MS0 run on ZrTiNi₂Ge₄ in No. 99, at 5 GPa finished: N(E) within ~0.2 eV of EF = 0.633 states/eV per atom
MVS run on eta-AuSn₄ in No. 68, +0.8% uniaxial strain along [100] finished: N(E) within ~0.2 eV of EF = 0.373 states/eV per atom
DFT-PBEsol run on Mo₂BGa in No. 194 finished: N(E) within ~0.2 eV of EF = 0.534 states/eV per atom, GH = 105.0 GPa, aggregate Young's modulus Y (VRH) = 269.6 GPa, single-crystal elastic constant C11 = 325.9 GPa, single-crystal elastic constant C12 = 111.7 GPa, single-crystal elastic constant C13 = 183.2 GPa
DFT-HSE06 run on Sc₂PtGa₃ in No. 156 finished: N(E) within ~0.2 eV of EF = 0.417 states/eV per atom, GH = 47.38 GPa, aggregate Young's modulus Y (VRH) = 122.4 GPa, single-crystal elastic constant C11 = 184.0 GPa, single-crystal elastic constant C12 = 98.85 GPa, single-crystal elastic constant C13 = 69.90 GPa
WC run on Mn₂CoGe in No. 216 (remark: doubtful) finished: N(E) within ~0.2 eV of EF = 1.089 states/eV per atom, mean magnitude of the group velocity on the Fermi surface = 1.318 10⁵ m/s, degree of spin polarisation around EF = 43.48 %, highest spin moment of any atom = 3.091 Bohr magnetons
DFT-r2SCAN run on MgMnCo₂ in No. 123 finished: N(E) within ~0.2 eV of EF = 0.835 states/eV per atom, mean magnitude of the group velocity on the Fermi surface = 2.412 10⁵ m/s, degree of spin polarisation around EF = -12.62 %, highest spin moment of any atom = 2.591 Bohr magnetons
TM run on ScAuAg₂ in No. 99 finished: N(E) within ~0.2 eV of EF = 0.426 states/eV per atom, mean magnitude of the group velocity on the Fermi surface = 5.890 10⁵ m/s
LDA+SOC run on SnGe5 in Imm2 finished: N(E) within ~0.2 eV of EF = 0.044 states/eV per atom
DFT (LDA) run on Nb₇Ir in No. 139 finished: N(E) within ~0.2 eV of EF = 0.693 states/eV per atom
r2SCAN+rVV10 run on Ta₂V₃Ni in No. 166 finished: N(E) within ~0.2 eV of EF = 1.077 states/eV per atom
PBEsol+SOC run on CoNiSi₂ in No. 99 finished: N(E) within ~0.2 eV of EF = 0.535 states/eV per atom
DFT-r2SCAN run on AgRhCuSi in No. 216 finished: N(E) within ~0.2 eV of EF = 0.435 states/eV per atom, mean magnitude of the group velocity on the Fermi surface = 7.619 10⁵ m/s, free-carrier plasma energy averaged over all directions = 7.368 eV, directionally averaged resistivity–mean free path product = 7.573 10⁻¹⁶ Ω m²
DFT-PBEsol run on PtCuAl₂ in No. 187 finished: N(E) within ~0.2 eV of EF = 0.335 states/eV per atom, GH = 51.88 GPa, aggregate Young's modulus Y (VRH) = 139.4 GPa, single-crystal elastic constant C11 = 190.3 GPa, single-crystal elastic constant C12 = 114.2 GPa, single-crystal elastic constant C13 = 115.3 GPa
vdW-DF3-opt2 run on YIr2GeP in I4mm finished: N(E) within ~0.2 eV of EF = 0.365 states/eV per atom
DFT (LDA) run on WTi₃C₄ in No. 25 finished: N(E) within ~0.2 eV of EF = 0.784 states/eV per atom
DFT (LDA) run on CaAlF₆ in No. 225, +1.5% uniaxial strain along [111] finished: N(E) within ~0.2 eV of EF = 1.272 states/eV per atom, E(ε) − E(0) = 0.154 meV/atom, applied uniaxial stress (σ > 0 for tension) = 0.231 GPa